r²SCAN predicts that ZrTiGa2 (Pmmm) has an electrons per atom (filled shells, Ga 4p) of 2.3 and a band centre from the Fermi level (filled shells, Ga 4p) of -3.11 eV.
r²SCAN predicts that Ba3WO6 (P2_1/c) has a calculated least direct gap of 3.39 eV and a calculated band gap with spin-orbit coupling of 3.25 eV.
r2SCAN+U predicts that RbAgNpCl6 (P-31c) has a site moments (Np) of 2.88 μB.
r²SCAN gives MoRu3Si2 (P4/mmm) a bulk modulus of 291 GPa.